First-principles data

crystal & symmetry & case & theory & remark & direct non-radiative multiphonon capture cross-section for holes at 450 K, defect initially in charge state +1 [cm²] & direct multiphonon hole capture coefficient at 300 K for the defect in charge state +1 [cm³/s] & Ea(σp) near 300 K, q = +1 before capture [eV] \\
\hline
zinc-blende indium phosphide & F-43m & In self-interstitial, net spin 1 μB at charge +2 and 0 μB at charge +1 & HSE06 + one-dimensional multiphonon theory & other routes probably dominate; such values missed their lab check badly, and real capture can be far faster & 9.8e-23 & 6.2e-17 & 0.20 \\